DFT results

formula; space group; functional; result
Bi2Sc2STe5; R3m, No. 160; r²SCAN+rVV10; hole conductivity effective mass (directional harmonic mean) 0.553 m_e
Al5P4Sb; Imm2, No. 44; LMBJ; hole conductivity effective mass (directional harmonic mean) 0.381 m_e
Cu2MgSiSe2Te2; C2, No. 5; PBEsol; "hole conductivity effective mass (directional harmonic mean) 0.275 m_e; polycrystalline shear modulus in the Voigt-Reuss-Hill approximation 22.21 GPa; isotropic Young's modulus in the Voigt–Reuss–Hill (VRH) scheme 59.35 GPa; Poisson's ratio (Hill) 0.336; polycrystalline longitudinal sound velocity 4.210 km s⁻¹"
MgCdSi2P4; I-4, No. 82; MS-B86bl; "hole conductivity effective mass (directional harmonic mean) 0.392 m_e; MgSiP2–CdSiP2 mixing energy (I-42d endmembers as reference) -2.834 meV atom⁻¹"